Computed values

crystal, space group, system, functional, remark, result
monoclinic HfO2, P21/c, "interstitial Co, net spin 2 μB at charge +3 and 1 μB at charge +2", DD-r²SCAN + one-dimensional multiphonon theory with HSE06 coupling, "a real capture probably passes through an excited state; the host also self-traps holes; the repulsion is overstated; such values missed their lab check badly, and real capture can be far faster", hole capture cross section by direct multiphonon emission at 300 K for the defect in charge state +2 4.4e-21 cm²
4H-silicon carbide, #186, "interstitial B (B_i), total spin moment of 0 μB in the +1 charge state and 1 μB in the 0 charge state, with a metastable structure in the +1 charge state", r²SCAN + one-dimensional multiphonon theory with HSE06 coupling, "one charge is never the lowest (negative U); other routes probably dominate; such values missed their lab check badly, and real capture can be far faster", direct MPE electron capture cross section at 300 K (initial charge +1) 1.8e-16 cm²; hole capture cross section by direct multiphonon emission at 300 K for the defect in charge state 0 5.7e-20 cm²
wurtzite gallium nitride, #186, "interstitial Ti (Ti_i), M_tot = 0 μ_B at q = +4, M_tot = 1 μ_B at q = +3", HSE06 + one-dimensional multiphonon theory, "an unsure charge correction; the repulsion is overstated; such values missed their lab check badly, and real capture can be far faster", "hole capture cross section by direct multiphonon emission at 300 K for the defect in charge state +3 3.5e-22 cm²; hole capture cross section by direct multiphonon emission at 150 K for the defect in charge state +3 6.8e-24 cm²; hole capture cross section by direct multiphonon emission at 450 K for the defect in charge state +3 2.1e-21 cm²; hole capture coefficient Cp at 300 K by direct multiphonon capture, initial charge state +3 3.5e-15 cm³/s; apparent activation energy Eσ for hole capture at charge +3, from the cross-section near 300 K 0.12 eV"